DFT-r2SCAN gives MoTiV (Pnma) a net spin moment of 0.0 μ_B/atom.